Task: estimate the SevenNet-l3i5 (machine-learned potential) result for Zr4Pd5In (P4/mmm, no. 123) (remark: without LO-TO splitting).
Answer: top zone-centre optical mode 194 cm-1

Q: What does PET-OMat-S (machine-learned potential) give for Fe3Co4Ge (P4/mmm) (remark: without LO-TO splitting)?
A: The top zone-centre optical mode is 284 cm-1.

Task: estimate the PET-MAD-S 1.6 (machine-learned potential) result for Ti6Ge2Ta (P-62m, no. 189) (remark: without LO-TO splitting).
Answer: top zone-centre optical mode 289 cm-1

Q: What does r2SCAN+D3(BJ) give for C8O4Te2 (Pnnm, no. 58) (remark: without LO-TO splitting)?
A: The top zone-centre optical mode is 1831 cm-1.

Q: What does SevenNet-0 (machine-learned potential) give for Sc6FeSe2 (P-62m) (remark: without LO-TO splitting)?
A: The top zone-centre optical mode is 249 cm-1.

Q: What does HSE06+D3(BJ) give for AgSbS16F6 (C2/c, no. 15) (remark: without LO-TO splitting)?
A: The top zone-centre optical mode is 658 cm-1.

Task: estimate the PBEsol result for Zr4FeCu3 (P4/mmm, no. 123) (remark: without LO-TO splitting).
Answer: top zone-centre optical mode 219 cm-1

Q: What does PBEsol give for K2CP2 (C2/m) (remark: without LO-TO splitting)?
A: The top zone-centre optical mode is 1290 cm-1.

Task: estimate the MACE-MPA-0 (machine-learned potential) result for Li2HfSSe2 (C2/m, no. 12) (remark: without LO-TO splitting).
Answer: top zone-centre optical mode 405 cm-1

Q: What does MACE-MPA-0 (machine-learned potential) give for SbAlPAs (Cm, no. 8) (remark: without LO-TO splitting)?
A: The top zone-centre optical mode is 377 cm-1.

Q: What does MACE-MPA-0 (machine-learned potential) give for InCuO (R-3m) (remark: doubtful: it relaxed to a cell whose proportions differ from the given one's by over 8%; without LO-TO splitting)?
A: The top zone-centre optical mode is 647 cm-1.

Q: What does EAM (force field) give for TiMoNi2Al4 (Pmm2, no. 25) (remark: doubtful: it relaxed to a cell whose proportions differ from the given one's by over 8%; without LO-TO splitting)?
A: The top zone-centre optical mode is 281 cm-1.

Q: What does PET-OMat-S (machine-learned potential) give for Ca2Ni4AgBi3 (P-4m2, no. 115) (remark: without LO-TO splitting)?
A: The top zone-centre optical mode is 205 cm-1.

Task: estimate the GFN1-xTB (tight binding) result for SnMo3S2Se6 (P-6m2, no. 187) (remark: doubtful: it relaxed to a cell whose proportions differ from the given one's by over 8%; without LO-TO splitting).
Answer: top zone-centre optical mode 330 cm-1

Task: estimate the MACE-MPA-0 (machine-learned potential) result for Ti2AlSi2 (Immm, no. 71) (remark: without LO-TO splitting).
Answer: top zone-centre optical mode 470 cm-1

Q: What does PET-OMat-S (machine-learned potential) give for SnGe12Pb3 (Pm, no. 6) (remark: without LO-TO splitting)?
A: The top zone-centre optical mode is 253 cm-1.

Q: What does PET-OMAD-S (machine-learned potential) give for Nb2Ru3Sn2 (R3m, no. 160) (remark: without LO-TO splitting)?
A: The top zone-centre optical mode is 237 cm-1.

Task: estimate the MACE-MPA-0 (machine-learned potential) result for Hf4AuAsO2 (P-6m2) (remark: without LO-TO splitting).
Answer: top zone-centre optical mode 227 cm-1

Task: estimate the r2SCAN+D3(BJ) result for C2H7ClN4O5 (P21/c) (at 6 GPa) (remark: without LO-TO splitting).
Answer: top zone-centre optical mode 3676 cm-1

Q: What does HSE06 give for Mg2Co3Ga (R-3m) (remark: doubtful; without LO-TO splitting)?
A: The top zone-centre optical mode is 325 cm-1.

Q: What does PET-OMat-S (machine-learned potential) give for Co3Ni2Cu (P3m1) (remark: without LO-TO splitting)?
A: The top zone-centre optical mode is 291 cm-1.

Q: What does r2SCAN+D3(BJ)-ATM give for Ba2Si3O8 (P21, no. 4) ((001) plane strained biaxially by -0.75%) (remark: without LO-TO splitting)?
A: The top zone-centre optical mode is 1168 cm-1.

Q: What does HSE06 give for body-centered tetragonal NbO2 (I41/a, no. 88) (remark: without LO-TO splitting)?
A: The top zone-centre optical mode is 835 cm-1.

Q: What does PBEsol+D3(BJ) give for CClF3 (Cmc21, no. 36) (pressure: 4 GPa) (remark: without LO-TO splitting)?
A: The top zone-centre optical mode is 1143 cm-1.

Task: estimate the PBEsol result for hexagonal VB2 (remark: without LO-TO splitting).
Answer: top zone-centre optical mode 945 cm-1

Task: estimate the PET-OMat-S (machine-learned potential) result for CdSnBi2 (P4/mmm, no. 123) (remark: without LO-TO splitting).
Answer: top zone-centre optical mode 74 cm-1

Q: What does PBEsol give for Ni5In2 (Cccm) (remark: without LO-TO splitting)?
A: The top zone-centre optical mode is 282 cm-1.

Q: What does N12 give for NaAuSe (Cmme, no. 67) (remark: without LO-TO splitting)?
A: The top zone-centre optical mode is 237 cm-1.

Task: estimate the PET-OMat-S (machine-learned potential) result for Pb2MgMoO6 (C2/m, no. 12) (remark: without LO-TO splitting).
Answer: top zone-centre optical mode 739 cm-1

Task: estimate the SevenNet-l3i5 (machine-learned potential) result for RuCoSi (P4/nmm, no. 129) (remark: without LO-TO splitting).
Answer: top zone-centre optical mode 436 cm-1

Task: estimate the PBEsol result for TiCoNi2Ge2 (P4mm) (remark: without LO-TO splitting).
Answer: top zone-centre optical mode 320 cm-1

Task: estimate the PET-MAD-S 1.6 (machine-learned potential) result for MgMoIr2 (P4/mmm, no. 123) (remark: without LO-TO splitting).
Answer: top zone-centre optical mode 318 cm-1